Simulation summary

compound; space group; system; theory; remark; magnetic moment per atom [μB per atom]; experimental value
ReMoSe₄; #187; -; LDA; -; 0.03; -
PdCoFe₂; #10; -; GGA-PBE; -; 1.87; -
Ni₃Fe₅; #65; -2.4% biaxial strain in the (100) plane; LDA; -; 0.98; unstrained Fe0.625Ni0.375 (alloy): saturation moment per atom = 1.914 μB (2 K, mean moment, mainly fcc)
MgGeFe₄O₈; #216; spins alternating (001) planes; GGA-PBEsol; -; 0.00; -
VSSe; #156; +1.6% biaxial strain in the (0001) plane; PBE+D3(BJ); -; 0.19; -
Fe₂Sb; #129; -; GGA-PBE; not the ground state; 0.00; -
MnPdNi6; P4/mmm; -; GGA-PBE; -; 0.90; -
Nb₃Mn₃YGe₆; #183; +0.8% biaxial strain in the (0001) plane; optB86b-vdW; -; 0.45; -